Simulation summary

## a single Ni adatom on Pt(111) under 1.5% of biaxial compression
DFT-PBEsol results
remark: not checked against measurements
hopping diffusion barrier in the easiest direction: 0.243 eV

## monoclinic zirconium dioxide (P21/c, #14), v(O)–Mg(Zr) pair, charge +1, spin 1/2, on the O site with 3 Zr at a mean 2.09 Å, about C1 symmetry, nucleus: Zr with 7 O at 2.05 to 2.31 Å, 2.31 Å from the atom with the most spin
DD-PBE0 on HSE06 geometries results
remark: this charge is never the stable one
quadrupole coupling eQVzz/h of ⁹¹Zr: -32.2 MHz
net spin on the atom (in its Voronoi cell): -0.010 electrons

## cleavage of the Si–Br bond in Si(SiH3)3–Br (a cluster model of halogen-etched silicon) by HF in aqueous solution, associative pathway, 6 additional explicit waters, etchant concentration 1 mol/L
PBE0-D3(BJ)/SMD//B3LYP-D4 results
remark: this method missed its lab check; no saddle was found, so a constrained structure stands in for it
Gibbs energy of the first transition state relative to the separated reactants (Si-F forms, 25 °C): 37.0 kJ/mol

## AlN(0001) slab with a mixed top termination of 75% Al–OH and 25% Al–H2O, surface O atom (bonded to H and Al; accepting an H bond from O; level with the adsorbate-free surface's top heavy atom) beside intact adsorbed AlCl3, areal coverage of 1.00 per square nanometer
PBEsol ΔSCF on r2SCAN+rVV10 geometries results
remark: its lab check passed, but had no case like this; the slab has an unscreened polarization field; the surface is metastable, as it has a lower form; the slab's own field lowers the top's lines by roughly 0.55 eV against the substrate's; a bond of the surface opens
core-level O 1s binding energy (from the vacuum level of the adsorbate-free surface, calibrated to one measured line): 536.35 eV

## SiH3SiHSiH3 on Si-terminated tetragonal WSi2(112) with 9.6 preadsorbed Si atoms/nm², 1.24 nm² surface supercell
rev-vdW-DF2 results
remark: the surface itself rearranges
net Bader charge on the adsorbate: 0.06 e
work function change on adsorption: -0.35 eV
highest harmonic wavenumber of the adsorbate: 2157 cm-1

## outdiffusion of oxygen at the ZrSi2(021) surface with Si termination, with c < a < b, 1.6 oxygen atoms per square nanometre, from its most favourable site no deeper than 2.58 Å to its most favourable site on the surface
rev-vdW-DF2 results
remark: not checked against measurements; a lower route may have been missed
overall barrier (without zero-point energy): 0.89 eV
zero-point correction to the barrier: -0.03 eV
rate prefactor (300 °C): 7.2e+12 s⁻¹

## tetragonal rutile stannic oxide, v(Sn)–Ge(Sn) pair, most stable configuration on the diffusion path
DFT-PBEsol results
remark: depends on the cell's size; a rival form or path lies close; not checked against measurements
lowest principal value of the elastic dipole (positive if it expands the crystal) (charge -4, Fermi level at the valence band top): 1.4 eV
middle principal value of the elastic dipole (positive if it expands the crystal) (charge -4, Fermi level at the valence band top): 1.8 eV
highest principal value of the elastic dipole (positive if it expands the crystal) (charge -4, Fermi level at the valence band top): 3.2 eV

## a-Ta3N5, reaction Ta-N + NH3 → Ta-NH2 + H-N of one molecule with one Ta-N bond, one typical reaction site, bond length 2.08 Å, first shell of the attacked Ta: 6 N, of the leaving N: 4 Ta at 99°, 103° and 110° to the bond
r2SCAN+rVV10 results
remark: a learned potential made the glass
computed gap of the cell at Γ (before the molecule comes): 1.68 eV

## θ-TaN(0001), with a full layer of NH in the places of the next N, reaction N-TaCl4* + H → N-TaCl3* + HCl (ligand's removal by a hydrogen atom; following N-H* + TaCl5 → N-TaCl4* + HCl; the grafted Ta is bonded to one N of the surface), 0.89 nm² cell
r2SCAN+rVV10 results
remark: not checked against measurements; a structure isn't fully relaxed; its electronic state is in doubt; other bonds change too
reverse barrier (from the adsorbed products): 3.09 eV

## one bromine atom introduced into the amorphous TiSi structure, in one cell, at the highest saddle of the easiest endless path, with nearby atoms Ti 2.42, Ti 2.52, Ti 2.55, Si 2.56, Ti 2.56, Si 2.77, Ti 2.77 Å away, without zero-point energy
RPBE on rescaled r2SCAN geometries results
remark: not checked against measurements; a site's energy may be too low, if the glass itself settled; a most stable site has a host atom moved to another place, and a lower one may have been missed; an unconverged hop may be higher; the chain of hops may not join up in DFT; for H in metallic glasses such barriers are mostly above the measured ones; a learned potential made the glass
activation energy of diffusion: 2.54 eV

## reaction Si3H8* → SiH3SiHSiH3* + H* on Si-terminated MnP-type RhSi(011) (axes b < a < c) precovered with 12.6 Si per nm², 1.58 nm² surface supercell
optB88-vdW//rev-vdW-DF2 results
remark: the same calculation in rev-vdW-DF2 missed its lab check on clean surfaces' barriers; the search may have missed a lower arrangement of the layer
activation barrier from the adsorbed reactant: 0.29 eV
reverse activation barrier from the separately adsorbed products: 1.08 eV
energy of the transition state relative to the gas-phase reactant: -0.40 eV

## pristine (10-10) face of GaN, ordered monolayer of the phosphonic acid C7H9O3P (R-PO(OH)2 → RPO3H* + H*, R = benzyl, H* on a surface anion), 2.43 × 10¹⁴ molecules/cm², 2 per cell
rev-vdW-DF2 results
remark: this kind of calculation missed its lab check; such changes were mostly too negative; protons moved, so the layer isn't quite the equation's product
change in work function on coating (the step in the vacuum level, with no band bending): 0.31 eV

## bare Co(0001), surface Co atom (bonded to 9 Co, and to 2 C of the adsorbate; 0.2 Å above the adsorbate-free surface's top heavy atom; one of 2 alike) beside intact adsorbed RuCp2, coverage 1.19 per nm²
PBEsol ΔSCF on r2SCAN+rVV10 geometries results
remark: its lab check passed, but had no case like this; partly dissociated, with a bond stretched by over 18%; its calibration, in a metal, may not carry over; at best metastable, as a reacted form is lower; about the mean of a spin-split line
core-level Co 2p3/2 binding energy (from the Fermi level, calibrated to one measured line): 778.20 eV

## Sn–O bond scission in Sn(OH)-OSnOH, a molecular model of SnO, via acidic hydrolysis with H3O⁺ in water, hydrolysis reaction, 3 additional explicit waters, etchant concentration 1 mol/L
ωB97M-V/C-PCM//B3LYP-D4 results
remark: this method missed its lab check; rough, as its top isn't a saddle; the metal has fewer neighbors than in many solids, so may react far more easily than its film; the metal may hold too few waters; ωB97M-V's barriers on metals are below measured ones; forms with a further bridge, which can be much lower, were left out
Gibbs energy barrier at 25 °C (largest rise from the reactants or any minimum reached first): 39.8 kJ/mol
log10 of the Eyring rate per bond in s⁻¹ (25 °C, 1 mol/L of etchant): 5.8

## the reaction SiHCl3* → SiHCl2* + Cl* on Si-terminated NbSi2(10-12) precovered with 13.7 Si per nm², 1.53 nm² cell
rev-vdW-DF2 results
remark: not checked against measurements; the surface itself rearranges; the layer has a lower arrangement that the search missed
reaction energy (each species adsorbed separately): -0.99 eV

## the aqueous cleavage of the Si-O bond of SiF3-OAl(OH)2(H2O) (a cluster model of a silicate of Al) by water (helped by H3PO4), 3 further explicit waters, etchant at 1 mol/L, associative path
PBE0-D3(BJ)/SMD//B3LYP-D4 results
remark: this method missed its lab check; includes the metal's uptake of water; the metal may hold too few waters; forms with a further bridge, which can be much lower, were left out
Gibbs energy of the reactant complex relative to the separated reactants (25 °C): -35.2 kJ/mol
Gibbs energy of the first transition state relative to the separated reactants (Si-O forms and H transfer, 25 °C): 0.4 kJ/mol
Gibbs energy of the first intermediate relative to the separated reactants (adduct, 25 °C): -21.0 kJ/mol
Gibbs energy of the second transition state relative to the separated reactants (Si-O forms and H transfer, 25 °C): 20.3 kJ/mol
Gibbs energy of the second intermediate relative to the separated reactants (adduct, 25 °C): -16.6 kJ/mol
Gibbs energy of the third intermediate relative to the separated reactants (adduct, 25 °C): -13.6 kJ/mol

## aqueous complexation reaction [Fe(C6H5N3)(H2O)5]3+ + C6H5N3 = [Fe(C6H5N3)2(H2O)4]3+ + H2O, ligand, in any protonation state: benzotriazole
ωB97M-V/C-PCM//B3LYP-D4 with no outer waters results
remark: the same calculation in ωB97M-V/SMD missed its lab check
log10 of the binding constant at 25 °C: 4.5

## Pd (Fm-3m), F trapped at a vacancy, vacancies in equilibrium, under 1 bar each of HF and H2, if no compound forms
DFT-r2SCAN results
remark: not checked against measurements; run without spin, though r2SCAN would give the crystal moments
log10 of the solubility in F atoms per host atom (100 °C): -37.6
log10 of the solubility in F atoms per host atom (400 °C): -21.8
log10 of the solubility in F atoms per host atom (800 °C): -14.4

## a Se vacancy near the interface of amorphous Al2O3 on monolayer WSe2, 1.5 Å into the monolayer WSe2 from interface 2, at a site bonded to 3 W, Fermi level at the VBM of monolayer WSe2, against trigonal Se
HISS results
remark: one site in one model; not checked against measurements
formation energy (charge 0): 3.23 eV
formation energy (charge -1): 4.32 eV

## rutile TiO2 supercell (16 formula units) with 1 V substituting for Ti and 1 N for O, lowest-energy arrangement identified, zero stress, space group Cm (No. 8)
HSE06 on r2SCAN+rVV10 geometries results
remark: not checked against measurements
computed band gap: 3.18 eV

## (110) surface of diamond covered with hydrogen except at the reaction site, reaction NH3(g) → NH2* + H* (dissociative adsorption) at two bonded surface atoms (bare C and bare C), surface cell area 1.07 nm²
ωB97M-V//r2SCAN+rVV10 results
remark: r2SCAN+rVV10 missed its lab check on barriers
activation barrier (from the adsorbed state): 1.05 eV
transition-state energy (relative to the separated reactants): 0.80 eV
reverse barrier: 3.12 eV

## amorphous InGaZnO4 (cooled at 3 K/ps), O atom (bonded to 3 In and 1 Zn; 3.21 Å from the defect) at an O vacancy (charge 0; the missing O was bonded to 1 In, 1 Ga and 1 Zn; nearest metals Ga at 1.6 Å, Zn at 1.6 Å, In at 1.9 Å, Ga at 3.5 Å and Ga at 3.6 Å)
DFT-r2SCAN results
remark: not checked against measurements; a learned potential made the glass; with the core hole its sign may differ
initial-state O 1s binding-energy shift (relative to its element's mean in the defect-free film): -0.15 eV
initial-state O 1s binding-energy shift (relative to the same atom without the defect): -0.16 eV

## gaseous BMe2(NiPr2), name: (diisopropylamino)dimethylborane
ωB97M-V//ωB97X-D3(BJ) results
N 2p share of the orbital emptied by vertical ionization: 63 %
C 2p share of the orbital emptied by vertical ionization: 18 %
B 2p share of the orbital emptied by vertical ionization: 11 %
H 1s share of the orbital emptied by vertical ionization: 5 %
root-mean-square radius of the orbital emptied by vertical ionization: 1.7 Å

## tetragonal (P42/nmc) HfO2 with Mg on 3.12% of the cation sites, compensating vacancies on 1.56% of the O sites and uncompensated vacancies on 1.56% of the O sites, stress-free, one quasi-random Hf31MgO62 cell
DFT (LDA) results
remark: not checked against measurements; the cell is held, and may deform if free; the atoms moved further after the cell was relaxed, which leaves some stress
mean optical permittivity: 5.38

## zinc blende Al0.67Sc0.33N with C on 2.08% of the anion sites and O on 2.08% of the anion sites, σ = 0, single SQS configuration, Al32Sc16CN46O
HSE06 on r2SCAN+rVV10 geometries results
remark: not checked against measurements
energy relative to the wurtzite phase: 115.0 meV per formula unit

## ordered Mg0.5Zn0.5O (Pmc21, #26), B(O) defect, ordered alloy, 2a site coordinated by 2 Mg and 2 Zn at an average distance of 1.98 Å
r2SCAN with HSE06 band edges results
remark: an unsure finite-size correction
zero phonon line (electron capture at charge +5): 1.96 eV

## migration of the N atom deeper into Ru at its (10-10) surface, 10.1 N/nm² adlayer (7/cell), weakest-bound atom, subsurface ≤ 2.15 Å deep → 2.15–4.3 Å deep, most stable site of each range, rest on the surface
BEEF-vdW on rescaled rev-vdW-DF2 geometries results
remark: not checked against measurements; metastable, as a structure with another adatom moved lies lower; the saddle leads to a state with another adatom moved; not the effective barrier, as the route passes a lower minimum that would trap the atom
energy of the saddle point relative to the starting site (without zero-point energy): 1.98 eV

## baddeleyite-type hafnia, Nb(Hf)–Al(Hf) pair, charge -1, spin 1/2, about C1 symmetry, nucleus: Nb with 7 O at 2.02 to 2.25 Å, part of the defect and with the most spin
DFT-HSE06 results
remark: transition-metal guests' couplings missed their lab check; much of the isotropic part may be the PAW potential's error; the PAW potential put a test molecule's isotropic part far off; the orbital term is left out, and may be large
principal ⁹³Nb hyperfine value (smallest in size): -43.6 MHz
principal ⁹³Nb hyperfine value (middle in size): -310 MHz
principal ⁹³Nb hyperfine value (largest in size): -409 MHz
core-polarization part of the isotropic ⁹³Nb hyperfine coupling: -48.5 MHz

## holmium-doped ZrO2, antipolar orthorhombic phase (Pbca), 18.8% of cation sites doped, 4.69% of oxygen sites vacant as compensation, σ = 0, single SQS configuration, Zr26Ho6O61
DFT-r2SCAN results
remark: not checked against measurements; the polar phase is strongly distorted; a more distorted form of the stress-free polar phase is lower; the antipolar phase is strongly distorted; a more distorted form of the stress-free antipolar phase is lower
energy relative to the polar Pca21 phase: -8.8 meV per formula unit

## first transition state in the aqueous cleavage of the Ge-O bond of Ge(OH)3-OSiH3 (a cluster model of SiGe's oxide) by F⁻, 6 further explicit waters, etchant at 1 mol/L, associative path; at this point: Ge-F forms
B3LYP-D4/C-PCM results
Ge-O distance (bond to the leaving group): 1.811 Å
magnitude of the imaginary frequency: 126 cm-1
Ge-F distance (forming bond): 2.492 Å
angle between the forming bond and the bond to the leaving group: 172 degrees

## reaction 1/2 [RhCl(CO)2]2(g) + 1/6 SiH4(g) → Rh(s) + 1/6 SiCl2(g) + 2 CO(g) + 2/3 HCl(g)
r2SCAN+rVV10//rev-vdW-DF2 results
remark: this method missed its lab check, putting depositions too far uphill
electronic reaction energy: 1.83 eV
reaction free energy with each gas at 1 bar (200 °C): 0.25 eV
reaction free energy with each gas at 1 bar (300 °C): -0.05 eV
reaction free energy with each gas at 1 bar (400 °C): -0.35 eV

## MoS2 monolayer in which one upper S atom in 16 is vacant, etch step CH3F(g) → CH3 (near the surface, with no covalent bond to it) + F (on 2 Mo) (CH3F breaking its C-F bond), 1.40 nm² supercell
transition-state theory on RPBE//r2SCAN+rVV10 results
remark: not checked against measurements; its electronic state is in doubt
log10 of the rate of crossing the barrier in s⁻¹ (from the gas at 1 Torr, per free site, 25 °C): -22.8
log10 of the rate of crossing the barrier in s⁻¹ (from the gas at 1 Torr, per free site, 250 °C): -11.6
log10 of the rate of crossing the barrier in s⁻¹ (from the gas at 1 Torr, per free site, 600 °C): -5.4